Simulation summary

formula & symmetry & functional & remark & energy of formation [eV/atom] \\
\hline
intermetallic CaRh₂Al₂ & P4/nmm, tetragonal & r²SCAN+rVV10 & doubtful: it includes the strain energy of another functional's geometry & -0.82 \\
cadmium mercury telluride (CdHg₂Te₃) & Pmm2, orthorhombic & PET-OMAD-S+D3(BJ) (machine-learned potential) & - & -0.12 \\
RuWNiCuAl₄ & Fmm2, orthorhombic & r2SCAN & - & -0.39 \\
intermetallic MoNi₅ & F4̄3m, cubic & HSE06 & - & 0.24 \\
HfTi2Ru2NiGa2Al & Amm2 & AM05 & - & -0.58 \\
ordered Ba₀.₅Ca₁.₅Ge & Pmc2₁, orthorhombic & SevenNet-l3i5 (machine-learned potential) & - & -0.61 \\
Ba₃Rh₃CuIr₂Sn₆ & F222, orthorhombic & SG4 & doubtful: it includes the strain energy of another functional's geometry & -0.48 \\
strontium platinum oxide (SrPtO₃) & R3̄, rhombohedral & SevenNet-0 (machine-learned potential) & - & -1.51 \\
Ta2NbSe12I & P-421c & LDA & doubtful: it includes the strain energy of another functional's geometry & -0.58 \\
magnesium scandium iridium boride (Mg₂Sc₂Ir₄B) & I4/mmm, tetragonal & SevenNet-0 (machine-learned potential) & - & -0.75 \\
Heusler ScNi₂Ga & - & r2SCAN & - & -0.57 \\
intermetallic CaMg₅La₄ & P4/mmm, tetragonal & r2SCAN & - & -0.11 \\
Pd3PtCu4 & Im-3m & r²SCAN+SOC & - & -0.13 \\
cobalt nickel zinc carbide (Co₁₁NiZn₄C₂) & I4mm, tetragonal & SevenNet-0 (machine-learned potential) & - & -0.03 \\
SnSiTe₃ & P3̄1m, trigonal & rMS-RPBEl & doubtful: it includes the strain energy of another functional's geometry & -0.14 \\
Ag₃TeSe₃F & R3m, rhombohedral & r2SCAN & - & -0.35 \\
Mg₈Au₂Cu₄AlGa & P2/m, monoclinic & PET-OMat-S (machine-learned potential) & - & -0.22 \\
intermetallic CaMg₁₁Pd & C2/m, monoclinic & AM05 & doubtful: it includes the strain energy of another functional's geometry & -0.12 \\
potassium thallium indium chloride (K₄TlInCl₆) & C2/m, monoclinic & MS0 & - & -1.71 \\
intermetallic Fe₅Al₈ & I4̄3m, cubic & r2SCAN & - & -0.20 \\
strontium magnesium aluminum silicide (SrMgAl₃Si) & P3m1, trigonal & vdW-DF2 & - & -0.20 \\
hafnium rhodium sulfide (Hf₃RhS₆) & R3̄, rhombohedral & MACE-MPA-0 (machine-learned potential) & - & -1.36 \\
ordered ScSe₀.₅S₀.₅ & P6₃/mmc, hexagonal & r2SCAN & - & -2.05 \\
Au2Sn3 & R-3c & TM & doubtful: it includes the strain energy of another functional's geometry & -0.09 \\